DFT results

PET-OMAD-S (machine-learned potential) predicts that a neutral nitrogen monovacancy (V_N) (site 3 of 5) in Hf8CN7 in P2/m (32-atom cell, from the pure elements) has a formation energy of 3.69 eV.

PBEsol predicts that the (11-20) face of Y3ScC2Se2 in P3m1 (5.5 Å film) has an electron affinity of 3.28 eV.

HSE06 gives In6Ga2P2As5Te in P3m1 (far pair) a calculated gap between filled and empty levels of 0.000 eV.

r²SCAN gives a neutral chromium monovacancy (V_Cr) in CrFeCo2 in P4/mmm (32-atom cell) (remark: doubtful: the run may have ended in a false, metastable or unconverged electronic or spin state) a mean outward shift of the defect site's first shell of neighbours of -0.098 Å and a largest shift of a host atom of 0.250 Å.

PBEsol gives neutral beryllium on the silicon site (Be_Si) in melilite-type Be2Y2SiO7 (48-atom cell, from the pure elements) a formation energy of 6.40 eV.

MACE-MPA-0+D3(BJ) (machine-learned potential) predicts that neutral titanium on the hafnium site (Ti_Hf) in HfTiS2Se2 in C2/m (36-atom cell, from the pure elements) has a formation energy of 0.88 eV.

r²SCAN predicts that neutral calcium on the strontium site (Ca_Sr) (14-fold site) in Sr4CaAl9 in R-3m (28-atom cell, from the pure elements) has a formation energy of -0.04 eV.

PBEsol predicts that a germanium dopant on a tellurium site (Ge_Te) in zinc-blende mercury(II) telluride (1 in 27) (remark: doubtful) has a net spin moment of the cell of 0.292 μB and a largest spin moment on one atom of 0.029 μB.